First-principles data

rSCAN run on Sc2TiAs3 (P-3m1) finished: calculated energy gap = 0.00 eV
HSE06 run on calcium hydride fluoride (CaHF) (P-43m, cubic) finished: calculated energy gap = 5.03 eV
LDA run on Zr4CrN5 (R-3m), +3.6% uniaxial strain along [0001] finished: calculated energy gap = 0.00 eV
r2SCAN run on FeCo2Sn (P4/mmm), +1.6% biaxial strain in the (001) plane finished: calculated energy gap = 0.00 eV